{"compound": "SiO₂/Si(110) interface", "system": "Si dangling bond (backed by three Si, a centre of the Pb family) with added Cl near the interface, Si side of interface 2, d = 0.8 Å", "method": "HSE06", "remark": "one site in one model; the site was built around H, so may be tight; a lower structure may be missing; not checked against measurements", "passivation energy E_pass vs. molecular Cl₂ (E_F = E_v + E_g/2 of Si, exothermic if negative) [eV]": -1.60, "defect passivation energy with HCl as the reactant and 1/2 H₂ as the byproduct (Fermi energy at the center of the silicon bandgap, negative if exothermic) [eV]": -0.62}
{"compound": "trivalent germanium center (three Ge-Ge back bonds) plus added chlorine near the (001) Ge/Al₂O₃ boundary", "system": "0.3 Å inside the Ge from interface 1, where its top (001) surface meets Al₂O₃", "method": "r2SCAN", "remark": "one site in one model; includes a wider rearrangement of the stack; the site was built around H, so may be tight; a lower structure may be missing; the passivant also bonds to other atoms; not checked against measurements", "passivation energy E_pass vs. molecular Cl₂ (E_F = E_v + E_g/2 of Ge, exothermic if negative) [eV]": -0.18, "defect passivation energy with HCl as the reactant and 1/2 H₂ as the byproduct (Fermi energy at the center of the germanium bandgap, negative if exothermic) [eV]": 0.79}
{"compound": "a Ge dangling bond (backed by two Ge and one O) with added Cl near the interface of GeO2 on Ge(001)", "system": "0.8 Å into the Ge from interface 1", "method": "HSE06", "remark": "one site in one model; the site was built around H, so may be tight; a lower structure may be missing; not checked against measurements", "passivation energy E_pass vs. molecular Cl₂ (E_F = E_v + E_g/2 of Ge, exothermic if negative) [eV]": -1.25, "defect passivation energy with HCl as the reactant and 1/2 H₂ as the byproduct (Fermi energy at the center of the germanium bandgap, negative if exothermic) [eV]": -0.27}
{"compound": "Cl-decorated O vacancy close to the interface of HfO₂ on Si(001)", "system": "in amorphous HfO₂, 0.3 Å from interface 1, where the upper (001) face of Si meets HfO₂", "method": "r2SCAN", "remark": "one site in one model; the defect moves or rebonds away from this site; a nearby site is lower; includes a wider rearrangement of the stack; not checked against measurements", "passivation energy E_pass vs. molecular Cl₂ (E_F = E_v + E_g/2 of Si, exothermic if negative) [eV]": -3.01, "defect passivation energy with HCl as the reactant and 1/2 H₂ as the byproduct (Fermi energy at the center of the silicon bandgap, negative if exothermic) [eV]": -2.04}
{"compound": "a Ga dangling bond (backed by three N) with added Cl near the interface of SiO2 on GaN(1-100)", "system": "0.6 Å into the GaN from interface 1", "method": "r2SCAN", "remark": "one site in one model; the site was built around H, so may be tight; a lower structure may be missing; not checked against measurements", "ΔE(passivation) with Cl₂ molecules as the source or sink of atoms, for ε_F at midgap in GaN (negative values exothermic) [eV]": -0.79, "ΔE_r of passivation by HCl releasing 1/2 H₂ (ΔE_r < 0 exothermic), E_F = midgap of GaN [eV]": 0.18}
{"compound": "Si_2Ge≡Ge• dangling bond with added Cl, near the SiO₂/relaxed Si₀.₇₅Ge₀.₂₅(001) interface", "system": "at a depth of 0.9 Å in the Si₀.₇₅Ge₀.₂₅ from interface 1", "method": "HSE06", "remark": "one site in one model; the site was built around H, so may be tight; a lower structure may be missing; not checked against measurements", "ΔE(passivation) with Cl₂ molecules as the source or sink of atoms, for ε_F at midgap in Si₀.₇₅Ge₀.₂₅ (negative values exothermic) [eV]": -1.95, "ΔE_r of passivation by HCl releasing 1/2 H₂ (ΔE_r < 0 exothermic), E_F = midgap of Si₀.₇₅Ge₀.₂₅ [eV]": -0.97}